First-principles data

formula & symmetry & case & method & migration barrier for interstitial Cu along the easiest path, by HSE06 [eV] \\
\hline
DyPaO4 & Fd-3m & ion: Cu, by: interstitial, directions: 1 & a search for hops corrected in HSE06 (with a learned potential, which alone relaxed some or all structures) & 2.74 \\
BeB$_{2}$O$_{4}$ & Cc & ion: Cu, by: interstitial, directions: 1 & HSE06 (on a learned potential's structures, which DFT didn't relax again where its forces were small, with any size correction from that potential's own relaxations, and in HSE06's lattice) & 3.81 \\